DFT results

Q: What does DFT-HSE06 give for V_Ga near the interface of pseudomorphic Al0.5Ga0.5N on GaN(0001) (4.2-Å depth in GaN relative to interface 2, (000-1) (N-polar) GaN face adjoining Al0.5Ga0.5N, bonded to 4 N atoms) (remark: one site in one model; this method missed its lab check)?
A: The position of the vertical -1 → -2 level above the top of the valence band of GaN is 2.44 eV, the lattice relaxation energy following the vertical -1 → -2 transition is 0.61 eV, the position of the vertical -2 → -1 level above the top of the valence band of GaN is 1.28 eV, the lattice relaxation energy following the vertical -2 → -1 transition is 0.54 eV and the mass-weighted distortion ΔQ (-1/-2) is 1.8 amu^½ Å.

Q: What does DFT-HSE06 give for interstitial H near the interface of Al2SiO5 on GaN(0001) (1.8 Å into the GaN from interface 1, the Ga face, (0001), of GaN against Al2SiO5, bonded to 1 N at charge +1, bonded to 1 Ga at charge -1) (remark: one site in one model; a metastable level; the H stays a proton, with its electrons on the stack's own atoms; its depth differs with its charge; this method missed its lab check; includes rebonding)?
A: The position of the vertical -1 → 0 level above the top of the valence band of GaN is 0.26 eV, the lattice relaxation energy following the vertical -1 → 0 transition is 1.81 eV and the mass-weighted distortion ΔQ (0/-1) is 6.7 amu^½ Å.